First-principles data

* C-type dysprosium oxide, point defect Mn_Dy, 8a site, CN = 6 (O), d_avg = 2.28 Å: DD-RSH-CAM (remark: this charge state isn't settled) distance between Mn and its nearest neighbor O in the 0 charge state 2.00 Å, off-center displacement of Mn (charge state 0) 0.00 Å, distance between Mn and its nearest neighbor O in the -1 charge state 2.27 Å, off-center displacement of Mn (charge state -1) 0.00 Å, distance between Mn and its nearest neighbor O in the -2 charge state 2.15 Å, off-center displacement of Mn (charge state -2) 0.02 Å
* cubic Sc2O3 (Ia-3), Mn on Sc's site, on the 8a site with 6 O neighbours at a mean 2.12 Å: DD-RSH-CAM (remark: this charge state isn't settled) distance between Mn and its nearest neighbor O in the +4 charge state 1.86 Å, off-center displacement of Mn (charge state +4) 0.10 Å, distance between Mn and its nearest neighbor O in the +1 charge state 1.94 Å, off-center displacement of Mn (charge state +1) 0.00 Å, distance between Mn and its nearest neighbor O in the 0 charge state 1.98 Å, off-center displacement of Mn (charge state 0) 0.00 Å